When a 2D sheet of Cr₂Cl₃Br₃ [R3] (1L nanosheet) is calculated with rev-vdW-DF2, the heat of formation is -1.09 eV/atom.
When the (111) surface of Mn [Fm-3m] (10.1 Å film) is calculated with RPBE (remark: doubtful), the density of states within about 0.2 eV of the Fermi energy is 1.249 states/eV per atom.